{"compound": "ordered Ta0.5Nb0.5C", "space_group": "#187", "method": "optB88-vdW", "density of states N(E) averaged over approximately EF ± 0.4 eV [states/eV per atom]": 0.416}